Calculated properties

We ran r2SCAN on the (121) surface of W2CoB2 [Immm] (no spin) and found that its specific surface energy is 3.6 J/m^2.

When the trigonal GeTe2 (11-20) surface [#164] is calculated with r2SCAN+rVV10, the specific surface energy is 0.3 J/m^2.

We ran r2SCAN+rVV10 on the gibbsite Al(OH)3 (001) surface and found that its specific surface energy is 0.4 J/m^2.

When the orthorhombic Bi3In2Se7I (001) surface [#62] is calculated with r2SCAN+rVV10, the specific surface energy is 0.2 J/m^2.

When the monoclinic AgHgSbSe2 (011) surface [#11] is calculated with r2SCAN+rVV10 (remark: perhaps lowered by a distortion), the specific surface energy is 0.3 J/m^2.

When the (100) surface of MgAl2S4 [Fd-3m] is calculated with r2SCAN, the specific surface energy is 0.5 J/m^2.

We ran r2SCAN on the (20-23) surface of NiAs-type CrSe [P63/mmc] and found that its specific surface energy is 0.6 J/m^2.

We ran r2SCAN+rVV10 on the monoclinic YSb3Se6 (10-1) surface [#11] (remark: perhaps lowered by a distortion) and found that its specific surface energy is 0.3 J/m^2.